| compound | space group | system | theory | result |
|---|---|---|---|---|
| trigonal cadmium mercury fluoride (Cd$_{2}$HgF$_{6}$) | No. 164 | +1.5% (0001) biaxial strain | MACE-MPA-0 (machine-learned potential) | cell volume per atom 14.4 A^3/atom |
| NiSi | Pmmn | +2.4% uniaxial strain along [010], other dimensions held | DFT-PBEsol | minimum optical phonon frequency ω$_{min}$ at the Γ point (imaginary modes negative) 168.7 1/cm |